{"formula": "Zr2Ta2MoC5", "sg": "Imm2", "case": "(010) surface, 9.0 Å film", "xc": "HSE06", "work function [eV]": 3.41}
{"formula": "V6Ga2C", "sg": "I4/mmm", "case": "(101) surface, 4.4 Å film", "xc": "LDA", "work function [eV]": 4.42}
{"formula": "tetragonal Cs3FeBr5", "sg": "#140", "case": "Se atom occupying a Br lattice site (SeBr) (next to 1 Fe), 1 of 20 replaced", "xc": "HSE06", "lattice parameter a [Å]": 9.847, "length of lattice vector c [Å]": 15.34, "mean separation between the doped site and its nearest neighbour (NN) [Å]": 2.234, "change in average atomic volume [%]": -0.071}
{"formula": "Cr3Si-type Mo3Pt", "case": "Pd atom occupying a Mo lattice site (PdMo), 8.33% Pd substitution", "xc": "PBEsol+DMFT", "maximum PM-phase persistent d-shell moment [μ_B]": 0.133, "maximum short-time (τ = 0) d-shell moment [μ_B]": 1.796}
{"formula": "monoclinic Na4AgCuP2", "sg": "#12", "case": "Zn atom occupying a Cu lattice site (ZnCu), 1 of 4 replaced", "xc": "r2SCAN", "lattice parameter a [Å]": 7.019, "b-axis length [Å]": 8.630, "length of lattice vector c [Å]": 5.393, "mean dopant–neighbour distance over the 2 closest atoms [Å]": 2.266, "change in average atomic volume [%]": 0.447}
{"formula": "tetragonal U2SiGeO8", "sg": "#82", "case": "N atom occupying an O lattice site (NO) (next to 1 Ge), 12.5% N substitution", "xc": "PBEsol", "lattice parameter a [Å]": 5.002, "length of lattice vector c [Å]": 10.91, "mean separation between the doped site and its nearest neighbour (NN) [Å]": 1.805, "change in average atomic volume [%]": -1.597}
{"formula": "orthorhombic Sc6InAl5", "sg": "#71", "xc": "LDA", "electronic density of states near the Fermi level (within about 0.4 eV) [states/eV per atom]": 0.583}
{"formula": "tetragonal BaAgGaGe2", "sg": "#119", "xc": "HSE06", "remark": "doubtful: it includes the strain energy of another functional's geometry", "ΔE_f [eV per atom]": -0.37}
{"formula": "monoclinic Zr2Ni7(001)", "sg": "#12", "case": "17.9 Å thick film", "xc": "r2SCAN", "surface energy σ [J/m2]": 2.36}
{"formula": "ordered InP0.8Sb0.2", "case": "thin film exposing the (010) face, approximately 11 Å thick, {110} in cubic notation", "xc": "HSE06", "calculated VBM–CBM gap [eV]": 1.01}
{"formula": "LaPtGaN", "sg": "P4/nmm", "case": "neutral Pt vacancy, 32-atom cell", "xc": "r2SCAN", "avg. 1NN radial relaxation around the defect (+ outward, − inward) [Å]": -0.060, "maximum host-atom displacement [Å]": 0.090}
{"formula": "trigonal ZrNi3Zn2", "sg": "#164", "xc": "MACE-MPA-0 (machine-learned potential)", "lowest Γ-point phonon frequency excluding acoustic modes (imaginary reported as negative) [cm⁻¹]": 50.99}